DFT results

ordered Hf0.5Zr0.5Se2 [P21/m, #11], [100] axis strained by -3%, remaining dimensions unchanged by DFT (PBEsol) → directional harmonic mean hole mass ⟨1/m_h*⟩⁻¹ 0.255 m_0
BST50 [Cm, #8] by WC (remark: doubtful) → directional harmonic mean hole mass ⟨1/m_h*⟩⁻¹ 1.146 m_0
Be2BiI [P3m1, #156] by PBE+D3(BJ) → density 5.842 g/cm3, average nearest-neighbor distance ⟨d_NN⟩ 2.461 Å, unit-cell parameter a 4.121 Å, unit-cell edge length c 6.839 Å, mean distance between the bismuth site and the 4 closest atoms 2.405 Å
Mg2Zn2SeTe3 [Pmm2, #25] by DFT (PBE) → distance from Se to its farthest first-shell neighbor 2.595 Å
BiNbSe4 [P-6m2] by PBE+D3(BJ) (remark: without LO-TO splitting) → highest optical phonon frequency at Γ 262 cm^-1
Hf3NbN4 [P4/mmm, #123] by revPBE → enthalpy of formation -1.6 eV/atom
ordered Ge0.4Si0.6 [Cm, #8], at 2 GPa by GFN1-xTB (tight binding) → directional harmonic mean hole mass ⟨1/m_h*⟩⁻¹ 0.214 m_0
ordered Hf0.375Ti0.625N [P2/m, #10], +1% (001) biaxial strain by PET-OMat-S (machine-learned potential) → E_strain 2.946 meV/atom, mean in-plane stress (negative in compression) 4.520 GPa